Simulation summary

RPBE gives a single Ir adatom at a B-type step on Ir(111) with Zn in every other edge site (remark: the adatom is metastable, as it's lower once it enters or rearranges the surface; the added element's arrangement is assumed) an energy at the lower step edge relative to the terrace of -0.769 eV.

PBEsol gives a single Ru adatom at an A step (with a square microfacet), with Ge in every third site of its edge, of Ru(0001) (remark: functionals disagree on its spin; the added element's arrangement is assumed) an energy at the lower step edge relative to the terrace of -1.254 eV.